Computed values

K2O6BrCl (Cm) | DFT-PBEsol | average nearest-neighbor distance at the 19-coordinate K site: 3.360 Å